KNbWO₆ (P2, no. 3); DFT (r2SCAN); ΔE_f: -2.60 eV per atom
CoSiF₈ (C2/m, no. 12); r²SCAN+U; ΔE_f: -2.49 eV per atom